Simulation summary

At the DFT-PBEsol level, Sr substituting for K in KLaTa2O6 (space group Fm-3m) (1 in 4) shows an energy of substitution of -0.5 eV.

According to DFT-PBEsol, Br substituting for Cl (2-fold site) in H8CdCuO4Cl4 (space group P-1) (1 in 12) has a maximum site-projected spin moment of 0.582 μB.

At the N12 level, the Ag5Cu2(100) surface (space group C2/m) (14.2 Å film) shows a density of states within about 0.2 eV of the Fermi energy of 0.291 states/eV per atom.

According to hybrid DFT (HSE06), Br at the Te position (4-fold site) in CsLaCdTe3 (space group Cmcm) (1 in 18) has a calculated largest eigenvalue gap in the neighborhood of the Fermi level of 2.403 eV and a calculated energy gap between occupied and unoccupied states of 0.000 eV.

At the r²SCAN+D3(BJ) level, ordered Ga0.875Al0.125Te0.25Se0.75 (space group P3m1) shows a unit-cell edge length a of 3.839 angstrom and a c lattice constant of 32.60 angstrom.

According to hybrid DFT (HSE06), ScMo2Al2In2 (space group Imm2) has a polycrystalline longitudinal elastic wave velocity vl of 5.865 km/s, a polycrystalline shear wave velocity of 3.303 km/s and a Debye temperature (elastic) of 416.3 K.

According to r²SCAN+SOC, the Ba2Ca3Ag2(110) surface (space group C2/m) (8.4 Å film) has an E_surf of 0.5 J/m².

At the PET-OMat-S (machine-learned potential) level, Ba2RhAuN (space group P4/mmm) shows a Hill shear modulus of 27.31 GPa, a Hill-averaged Young's modulus of 70.92 GPa, an elastic stiffness c11 of 91.96 GPa, an elastic stiffness c12 of 23.75 GPa, an elastic stiffness c13 of 27.44 GPa and an elastic stiffness c33 of 228.9 GPa.

According to DSH, Fe at the Si position (site 4 of 4) in SiO2 (space group P1) (1 in 8) (remark: doubtful) has a calculated largest eigenvalue gap in the neighborhood of the Fermi level of 4.959 eV. In the lab, undoped SiO2 (quartz, P3121) shows a band gap of 9.0 eV (approximate).

At the DFT (r2SCAN) level, a neutral In vacancy (site 1 of 2) in CaIn2PbBr6 (space group R3) (30-atom cell) shows a total spin magnetic moment of the cell of 1 μB and a maximum site-projected spin moment of 0.361 μB.

According to AM05, Ge substituting for N (next to 3 Ga and 1 Sc) in ScIn2Ga3N6 (space group P3m1) (1 in 24) (remark: doubtful) has a total spin magnetic moment of the cell of 0.020 μB and a maximum site-projected spin moment of 0.007 μB.

At the DFT (r2SCAN) level, Cd at the Ag position (site 1 of 3) in Ag6Cu (space group I4/mmm) (1 in 30) shows an energy of substitution of -0.2 eV.

According to DFT-PBEsol, the neutral Y vacancy in YSc2N (space group R-3m) (36-atom cell) has a mean outward displacement of first-shell atoms from the defect site of -0.050 angstrom and a greatest distance moved by any host atom of 0.673 angstrom.

According to EAM (force field), Pt3Ag5 (space group P4/mmm) has a bulk modulus B0 of 128 GPa.

At the DFT-PBEsol level, Mo3Ir (space group Pm-3n) shows a density of states within about 0.4 eV of the Fermi energy of 1.039 states/eV per atom.

According to optB88-vdW, Rh at the Os position in Cs2OsZnC6N6 (space group Fm-3m) (1 in 4) has a total spin magnetic moment of the cell of 1 μB and a maximum site-projected spin moment of 0.563 μB.

According to DFT-PBEsol, Pt4Ni5 (space group I4/mmm) has a bulk modulus B0 of 249 GPa.

At the PET-OMat-S (machine-learned potential) level, the Pd4Au2Cu5(001) surface (space group C2/m) (11.6 Å film) shows an E_surf of 1.3 J/m².

According to mBEEF, N at the C position (next to 6 Ti) in Ti2Mo2C3 (space group R-3m) (1 in 12) has a density of states within about 0.4 eV of the Fermi energy of 0.298 states/eV per atom.

At the DFT (r2SCAN) level, the (11-20) surface of CoNi2Cu (space group R-3m) (6.2 Å film) shows a vacuum work function of 4.4 eV.

At the HSE12 level, the M-type GdTaO4(010) surface (5.5 Å film) shows a magnetic moment of 1.2 μ_B/atom.

According to DFT (LDA), a sheet of TaSn2S4Se2 (space group C2/m) (2 layers) has a density of states within about 0.2 eV of the Fermi energy of 0.208 states/eV per atom.

According to DD-r²SCANH, YPS (space group Pnma) has a calculated largest eigenvalue gap in the neighborhood of the Fermi level of 0.926 eV and a calculated energy gap between occupied and unoccupied states of 0.926 eV.

According to DFT (LDA), the Co4Pt4Ni(110) surface (space group I4/mmm) (11.2 Å film) has a density of states within about 0.2 eV of the Fermi energy of 1.361 states/eV per atom, a spin polarization near the Fermi level of -54.93 % and a maximum site-projected spin moment of 1.911 μB.